When ordered Ga0.5In0.5S (space group R3m, #160) is calculated with PBEsol (remark: doubtful: it relaxed to a cell whose proportions differ from the given one's by over 8%; without LO-TO splitting), the top optical phonon is 272 cm-1. When WPt2Ni (space group I4/mmm, #139) is calculated with PET-OMat-S (machine-learned potential) (remark: without LO-TO splitting), the top optical phonon is 193 cm-1. When SrPtP (space group P63/mmc, #194) is calculated with PET-OMAD-S (machine-learned potential) (remark: without LO-TO splitting), the top optical phonon is 337 cm-1. We ran MACE-MPA-0 (machine-learned potential) on Pd2In3 (space group P-3m1) (+2.4% uniaxial strain along [0001]) (remark: without LO-TO splitting) and found that its top optical phonon is 152 cm-1. When AuHg2AlS4 (space group I-42m, #121) (in the AgHg2AlS4 lattice) is calculated with PET-OMat-S+D3(BJ) (machine-learned potential) (remark: without LO-TO splitting), the top optical phonon is 417 cm-1. We ran PBEsol on CaLa2CuAl3Ge2 (space group Amm2, #38) (remark: without LO-TO splitting) and found that its top optical phonon is 284 cm-1. When MgInGa4O8 (space group F-43m, #216) is calculated with PBEsol (remark: without LO-TO splitting), the top optical phonon is 631 cm-1. We ran MACE-MPA-0 (machine-learned potential) on Ga2AlB2Sb5 (space group Cm, #8) (remark: without LO-TO splitting) and found that its top optical phonon is 431 cm-1. When RbAu3Te2 (space group P-3m1, #164) is calculated with PBEsol (remark: without LO-TO splitting), the top optical phonon is 207 cm-1. We ran PBEsol on ScMoN3 (space group Cmcm, #63) (remark: without LO-TO splitting) and found that its top optical phonon is 911 cm-1. We ran HSE06 on MgPb5SSe5 (space group P2/m) (+4.5% biaxial strain in the (001) plane) (remark: without LO-TO splitting) and found that its top optical phonon is 210 cm-1. We ran r2SCAN+D3(BJ) on PtSSe (space group R-3m, #166) (remark: without LO-TO splitting) and found that its top optical phonon is 336 cm-1. When Ir2PdZn4 (space group I4/mmm, #139) is calculated with PET-OMAD-S (machine-learned potential) (remark: without LO-TO splitting), the top optical phonon is 262 cm-1. When Sc2SbSe (space group R-3m, #166) is calculated with PBEsol (remark: without LO-TO splitting), the top optical phonon is 244 cm-1. When AsNS2F6 (space group C2/m, #12) (at a pressure of 1.5 GPa) is calculated with HSE06+D3(BJ) (remark: without LO-TO splitting), the top optical phonon is 1580 cm-1. When Sr2RuAgN (space group P4/mmm, #123) is calculated with PET-OMAD-S (machine-learned potential) (remark: without LO-TO splitting), the top optical phonon is 692 cm-1. We ran r²SCAN on Ca4LaB3O10 (space group Cm, #8) (at a pressure of 5 GPa) (remark: without LO-TO splitting) and found that its top optical phonon is 1368 cm-1. We ran vdW-DF2 on NaLi2SeCl (space group I4mm, #107) (remark: without LO-TO splitting) and found that its top optical phonon is 410 cm-1. When CdVO3 (space group Cmcm, #63) is calculated with PBEsol (remark: without LO-TO splitting), the top optical phonon is 943 cm-1. When CaMgZnAl (space group F-43m, #216) (at a pressure of 1.5 GPa) is calculated with HISS+SOC (remark: without LO-TO splitting), the top optical phonon is 270 cm-1. We ran HSE06+D3 on AlSiS3 (space group P-31m, #162) (remark: without LO-TO splitting) and found that its top optical phonon is 634 cm-1. We ran r²SCAN on ordered GaP0.4Sb0.6 (space group I-4m2, #119) (remark: without LO-TO splitting) and found that its top optical phonon is 338 cm-1. We ran rVV10 on VSnS3Se (space group P3m1, #156) (remark: without LO-TO splitting) and found that its top optical phonon is 350 cm-1. When CdZr2Au3 (space group P4/mmm) is calculated with PBEsol (remark: without LO-TO splitting), the top optical phonon is 174 cm-1.